Computed values

## Ta_Ir in the outermost atomic layer of Ir(111)
rev-vdW-DF2 results
height of Ta above the clean surface's top atoms: 0.07 Å
displacement of Ta from the lattice site: 0.07 Å
distance from Ta to the nearest Ir: 2.71 Å
Bader charge of Ta: 1.47 e
largest displacement of a host atom: 0.04 Å